We ran SCAN on HfNb5N6 (space group Cmmm, No. 65) and found that its electronic density of states near the Fermi level (within about 0.4 eV) is 0.420 states/eV per atom. We ran DFT (LDA) on ordered Ge0.75Si1.25C (space group Pm, No. 6) and found that its electronic density of states near the Fermi level (within about 0.4 eV) is 0.176 states/eV per atom.